Compound	Case	Method	Remark	Orders of magnitude by which uptake on Ru(0001) is faster than on HfO2 at 150 °C
bare Ru(0001) versus amorphous HfO2 with 6.7 OH per nm²	initial uptake of (cyclopentadienyl)tris(dimethylamido)hafnium after the inhibitor butylamine (100 Pa; a full layer wherever it stays), precursor at 10 Pa	transition-state theory on r²SCAN+rVV10 (no better than guessing on published processes)	this method missed its lab check on sticking probabilities; first steps on ideal surfaces, not a film's selectivity; one patch of a glass that a learned potential made; this approach missed its lab check on selectivity; uptake on Ru(0001) may be too high	-13.9